compound	case	functional	remark	defect diffusivity at 100 °C in charge state +1, as log10(D in cm²/s)	defect diffusivity at 200 °C in charge state +1, as log10(D in cm²/s)	defect diffusivity at 300 °C in charge state +1, as log10(D in cm²/s)	defect diffusivity at 400 °C in charge state +1, as log10(D in cm²/s)
hydrogen interstitial in low-density a-InGaZnO4 with a density of 5.24 g cm⁻³	average over samples	HSE06 (relaxed in HSE06) + transition-state theory with r²SCAN prefactors	a learned potential made the glass; the activation energy is too high, to judge by measurements	-18.5	-15.0	-12.7	-11.1